At the GGA-PBEsol level, SnInTi (No. 63) shows a min. optical phonon freq. at Γ (imag. as negative) of 63.88 1/cm. At the r²SCAN level, Tl2NaKBr4 (No. 10) shows a min. optical phonon freq. at Γ (imag. as negative) of 26.01 1/cm, a ⟨ε∞⟩ of 3.401 and a directionally averaged long-wavelength refractive index of 1.844. At the r²SCAN level, Ga2O3 (C2/m) shows a min. optical phonon freq. at Γ (imag. as negative) of 57.58 1/cm. At the EAM (force field) level, Al4Pt (No. 166) (remark: doubtful: it relaxed to a cell whose proportions differ from the given one's by over 8%) shows a min. optical phonon freq. at Γ (imag. as negative) of 62.98 1/cm. According to rev-vdW-DF2, AlNiGe (No. 216) (uniaxial ε_[110] = +2.4%, ε⊥ = 0) has a min. optical phonon freq. at Γ (imag. as negative) of 178.9 1/cm. At the r²SCAN level, ZnHg2Cd2S5 (No. 160) shows a min. optical phonon freq. at Γ (imag. as negative) of 18.99 1/cm, a mean κ_lat (T = 300 K) of 1.129 W/mK, a κ_lat ⊥ c at room temperature of 1.386 W/mK and a κl,avg (300 K, no isotope scattering) of 1.140 W/mK. According to GGA-PBEsol, CdSiAsP (I212121) (on the lattice of ZnSiAsP) has a min. optical phonon freq. at Γ (imag. as negative) of 23.62 1/cm. According to HSE, RuMoZr2 (No. 225) has a min. optical phonon freq. at Γ (imag. as negative) of 138.3 1/cm.